DFT results

Crystal, System, Theory, Remark, "lg θeq for molecular adsorption at 400 °C, with no reactions considered"
bare TiN(100), "MoO2Br2 adsorbed on a full inhibitor layer of acetylacetone (enol) (bound by Hacac → C5H7O2* + ½ H2; 3.4 per nm²), less one molecule per cell,, 1.78 nm² cell, gas at 10 Pa", transition-state theory on optB88-vdW//r2SCAN+rVV10, "not checked against measurements; the adsorbed precursor is ionized, so this holds only at about one per cell; with estimated vibrations", -5.6